Calculated properties

compound & symmetry & experiment & theory & calculated band-gap energy [eV] \\
\hline
In₂O₃ & P-3m1 & In2O3 (bixbyite, Ia-3): band gap = 2.9 eV (direct) & LDA+U & 0.80 \\
Bi4Se3Te3 & C2 & - & GLLB-SC & 0.90 \\